Simulation summary

Compound; System; Method; Remark; Theoretical band-gap energy [eV]; experiment
chalcopyrite zinc germanium diarsenide; under uniaxial strain of +1.5% in the [001] direction, other dimensions fixed; PBE+D3(BJ); doubtful: the gap is so narrow that the bands may be crossed or inverted; 0.1; unstrained ZnGeAs2 (chalcopyrite, I-42d): band gap = 1.15 eV (300 K)